TaPt2S3Se3 in Cm
functional: LDA (VWN)
electronic DOS in a window of about ±0.4 eV centered on the Fermi energy: 0.427 states/eV per atom

MoRh6Ga in P4/mmm
functional: PBEsol+SOC
electronic DOS in a window of about ±0.4 eV centered on the Fermi energy: 0.759 states/eV per atom

Ti4Cr4CN3 in I4mm
functional: r²SCAN+rVV10
electronic DOS in a window of about ±0.4 eV centered on the Fermi energy: 0.500 states/eV per atom
energy of mixing ΔE_mix (reference states: TiCrN and TiCrC, both in space group P4/nmm): -0.641 meV per atom

ZrNb2Pd3Zn6 in Imm2
functional: TM
electronic DOS in a window of about ±0.4 eV centered on the Fermi energy: 0.393 states/eV per atom

DyYTi4Co4 in Cmmm
functional: r2SCAN meta-GGA
electronic DOS in a window of about ±0.4 eV centered on the Fermi energy: 0.946 states/eV per atom
spin polarisation of the electronic states near the Fermi level: 13.74 %
largest atomic spin magnetic moment: 1.444 Bohr magnetons

Mn2OsC6As6 in P-31m
functional: DFT (PBEsol)
electronic DOS in a window of about ±0.4 eV centered on the Fermi energy: 0.351 states/eV per atom
spin polarisation of the electronic states near the Fermi level: -0.85 %
largest atomic spin magnetic moment: 3.917 Bohr magnetons

LaCo2SbAs in Fmm2
functional: PBEsol+SOC
electronic DOS in a window of about ±0.4 eV centered on the Fermi energy: 0.716 states/eV per atom
largest atomic spin magnetic moment: 0.831 Bohr magnetons
largest magnitude of the atomic orbital moment μ_L: 0.063 Bohr magnetons

Lu3CoNi2 in P4/mmm
functional: r2SCAN meta-GGA
electronic DOS in a window of about ±0.4 eV centered on the Fermi energy: 0.519 states/eV per atom
spin polarisation of the electronic states near the Fermi level: 10.36 %
highest Gamma-point phonon wavenumber of the calculated cell: 171.7 cm⁻¹
largest atomic spin magnetic moment: 1.351 Bohr magnetons